[r²SCAN] Na3YCl6 (space group R-3), (11-20) surface, 10.5 Å film: VBM depth below vacuum = 7.3 eV